NiAl6Si2 in P-62m / DFT (r2SCAN) / average Bader volume per Ni atom: 28.8 Å3 / average Bader volume per Al atom: 8.6 Å3 / average Bader volume per Si atom: 28.2 Å3
SrPtGe in I4_1md / DFT (r2SCAN) / Fermi-level DOS including spin-orbit effects: 0.35 per eV per atom
RhMoO4 in I4_1md / hybrid DFT (HSE06) / calculated minimum vertical gap between the valence and conduction bands: 1.60 eV
MgZn2MnS4 in I-42m / DFT (r2SCAN) / formation enthalpy: -1.2 eV per atom
Au14SnAs in Amm2 / DFT (r2SCAN) / number of electrons in occupied 4s states per As atom: 1.9 / occupied As 4s band center relative to the Fermi level: -10.86 eV / number of electrons in occupied 4p states per As atom: 3.5 / occupied As 4p band center relative to the Fermi level: -4.19 eV
PbTiSiO5 in C2/c / DFT (r2SCAN) / electron density-of-states effective mass: 6.2 m_e / effective conduction band density of states (300 K): 3.9e+20 cm⁻³ / energy separation to the next conduction band: 0.02 eV / hole effective mass: 1.0 m_e / valence-band density-of-states effective mass: 1.1 m_e / valence-band effective DOS at 300 K: 2.8e+19 cm⁻³
S (elemental sulfur) in P3_121 / r²SCAN+rVV10 / average Bader volume per S atom: 24.8 Å3
CaFeO3 in P21/c / r²SCAN+U / plasma frequency: 0.94 eV / root-mean-square Fermi velocity: 2.48 ×10⁵ m/s / λ × ρ_0: 149 ×10⁻¹⁶ Ω m² / minimum plasma frequency: 0.91 eV / Drude plasma energy (maximum over directions): 1.01 eV / product of resistivity and electron mean free path along the most favourable axis: 137 ×10⁻¹⁶ Ω m²
NaSr3TaO6 in R-3c / DFT (r2SCAN) / hole effective mass in the ab plane: 4.5 m_e / hole effective mass along the c axis: 3.5 m_e
SrLa3NiCoO8 in Pm / r²SCAN+U / number of electrons in occupied 3d states per Co atom: 7.0 / DOS-weighted average of E − E_VBM over occupied Co 3d states: -3.40 eV / number of electrons in occupied 2p states per O atom: 5.0 / DOS-weighted average of E − E_VBM over occupied O 2p states: -2.62 eV
ScCoPtGa in F-43m / DFT (r2SCAN) / C_abs/V of a small sphere in water (400–700 nm): 15 μm²/μm³ / C_abs/V of a small sphere in water (700–1350 nm): 5.3 μm²/μm³
TiMnGaC in P-3m1 / DFT (r2SCAN) / ⟨q_Bader⟩(Ti): 1.49 e / ⟨q_Bader⟩(Mn): 0.85 e / ⟨q_Bader⟩(Ga): -0.63 e / ⟨q_Bader⟩(C): -1.72 e
Sr7Pd4O15 in Pc / DFT (r2SCAN) / elastic constant C11: 219 GPa / elastic constant C12: 73.8 GPa / elastic constant C13: 79.3 GPa / elastic constant C22: 171 GPa / elastic constant C23: 74.2 GPa / elastic constant C33: 151 GPa
YPt2Ga2 in P4/nmm / DFT (r2SCAN) / PDOS(E_F) of yttrium 4d orbitals per eV per atom of Y: 0.75 / PDOS(E_F) of platinum 5d orbitals per eV per atom of Pt: 0.24 / PDOS(E_F) of gallium 4s orbitals per eV per atom of Ga: 0.032 / PDOS(E_F) of gallium 4p orbitals per eV per atom of Ga: 0.48
Rb3Ga(IO3)6 in P-1 / DFT (r2SCAN) / number of electrons in occupied 4p states per Rb atom: 6.0 / DOS-weighted average of E − E_VBM over occupied Rb 4p states: -8.69 eV / number of electrons in occupied 4s states per Ga atom: 0.5 / DOS-weighted average of E − E_VBM over occupied Ga 4s states: -6.82 eV / number of electrons in occupied 4p states per Ga atom: 0.8 / DOS-weighted average of E − E_VBM over occupied Ga 4p states: -4.78 eV
MnInF6 in P-1 / r²SCAN+U / number of electrons in occupied 3d states per Mn atom: 4.7 / DOS-weighted average of E − E_VBM over occupied Mn 3d states: -3.81 eV / number of electrons in occupied 5s states per In atom: 0.4 / DOS-weighted average of E − E_VBM over occupied In 5s states: -6.48 eV / number of electrons in occupied 5p states per In atom: 0.5 / DOS-weighted average of E − E_VBM over occupied In 5p states: -4.78 eV
ordered Rb0.75K0.25F in Pm-3m / r²SCAN shifted to the HSE06 gap / direct absorption onset at α = 10 μm⁻¹: 8.72 eV / direct absorption coefficient at 589 nm: 0.00 per μm / ideal PCE at 0.5 μm absorber thickness (direct transitions only): 0.0 %
YScRuPt in P4mm / DFT (r2SCAN) / ⟨q_Bader⟩(Y): 1.61 e / ⟨q_Bader⟩(Sc): 1.59 e / ⟨q_Bader⟩(Ru): -1.55 e / ⟨q_Bader⟩(Pt): -1.64 e
Ca8CuSn2 in C2/m / DFT (r2SCAN) / average Bader volume per Ca atom: 19.5 Å3 / average Bader volume per Cu atom: 66.8 Å3 / average Bader volume per Sn atom: 63.2 Å3
Hf3TiIn in Cmcm / DFT (r2SCAN) / spectral width of the indefinite-permittivity range: 0.00 eV / average imaginary part of the interband relative permittivity (800–2500 nm): 45
Mg2Co5SiB2 in P4/mbm / DFT (r2SCAN) / bare Drude plasma energy: 2.86 eV / lowest principal unscreened plasma frequency: 2.44 eV / lowest plasmon energy ħω_pl: 20.94 eV / solar absorptivity of the opaque material: 48 % / daylight transmission at 10 nm thickness: 29 % / spectral width of the indefinite-permittivity range: 0.00 eV
Ta4Nb2W3 in P-3m1 / DFT (r2SCAN) / PDOS(E_F) of tantalum 5d orbitals per eV per atom of Ta: 0.74 / PDOS(E_F) of niobium 4d orbitals per eV per atom of Nb: 1.12 / PDOS(E_F) of tungsten 5d orbitals per eV per atom of W: 0.66
Cu3Al in Pm-3n / DFT (r2SCAN) / atomic volume: 12 Å3/atom
TaNi2Au in I-4m2 / DFT (r2SCAN) / atomic volume: 14 Å3/atom
K3GdSi2O7 in P63/mcm / DFT (r2SCAN) / K/G: 2.02 / speed of longitudinal sound waves: 6.56 km s⁻¹ / shear sound velocity: 3.59 km s⁻¹ / average elastic wave velocity v_m: 4.00 km s⁻¹ / Debye temperature: 474 K / minimum lattice contribution to the thermal conductivity: 1.2 W/m-K
Ba4Th3PuN8 in R-3m / DFT (r2SCAN) / local magnetic moment on Pu: 3.78 Bohr magnetons
Y3Pt2Ga9 in Immm / DFT (r2SCAN) / PDOS(E_F) of yttrium 4d orbitals per eV per atom of Y: 0.52 / PDOS(E_F) of platinum 5d orbitals per eV per atom of Pt: 0.17 / PDOS(E_F) of gallium 4s orbitals per eV per atom of Ga: 0.034 / PDOS(E_F) of gallium 4p orbitals per eV per atom of Ga: 0.16
Re2Al in I4/mmm / DFT (r2SCAN) / real part ε_1 of the complex permittivity for 633 nm light: 18 / absorptive part ε_2 of the complex permittivity for 633 nm light: 19
NdNiB5O10 in P2_1/c / hybrid DFT (HSE06) (remark: 4f levels left out) / calculated band gap: 5.2 eV
Zr2RhCu in P2_1/m / DFT (r2SCAN) (remark: metallic, and in good metals electrons carry most of the heat) / K/G: 3.61 / speed of longitudinal sound waves: 4.91 km s⁻¹ / shear sound velocity: 2.21 km s⁻¹ / average elastic wave velocity v_m: 2.49 km s⁻¹ / Debye temperature: 284 K / minimum lattice contribution to the thermal conductivity: 0.76 W/m-K
La2Cu3AlGe4 in P-4m2 / DFT (r2SCAN) / ε_2 at 0.5 eV excluding the intraband (Drude) term: 48 / ε_2 at 0.75 eV excluding the intraband (Drude) term: 34 / ε_2 at 1 eV excluding the intraband (Drude) term: 28 / ε_2 at 1.25 eV excluding the intraband (Drude) term: 27 / ε_2 at 1.5 eV excluding the intraband (Drude) term: 24 / ε_2 at 2 eV excluding the intraband (Drude) term: 23
Fe(C4H4N8)(SCN)2·2H2O in P-1 / r²SCAN with spin–orbit coupling / valence-band spin splitting: 0.00 meV / k-linear spin-splitting coefficient of the valence band: 0.00 eV Å / spin splitting Δ_CB: 0.00 meV / SOC-induced spin-splitting parameter α (conduction band): 0.00 eV Å